1. Zr2Ti4CuAgN2 (No. 139): rev-vdW-DF2 (remark: doubtful: it includes the strain energy of another functional's geometry) energy of formation -0.85 eV per atom
2. L12 TaRh3 (No. 221): r2SCAN+SOC energy of formation -0.64 eV per atom
3. Se2Br (No. 12): HSE06+D3(BJ) energy of formation -0.11 eV per atom
4. LiTaOsSn (No. 216): PET-OMat-S (machine-learned potential) energy of formation -0.30 eV per atom
5. CaAs3 (No. 12): DFT (r2SCAN) energy of formation -0.68 eV per atom
6. Y2Mn2CoCuGe4 (C222): optB88-vdW (remark: doubtful: it includes the strain energy of another functional's geometry) energy of formation -0.49 eV per atom
7. IrRh5Ni3 (No. 157): DFT (LDA) (remark: doubtful: it includes the strain energy of another functional's geometry) energy of formation 0.07 eV per atom
8. Cs3RbAu2AsP (No. 6): OFR2 energy of formation -0.53 eV per atom
9. CaLaSi2 (No. 38): DFT (LDA) energy of formation -0.67 eV per atom
10. Li2Mg2SbBi (P4mm): PBEsol+D3 energy of formation -0.48 eV per atom
11. CuRhPt2Al4 (P4mm): SOGGA11 energy of formation -0.82 eV per atom
12. BaCaSiS4 (No. 11): DFT (PBEsol) energy of formation -1.65 eV per atom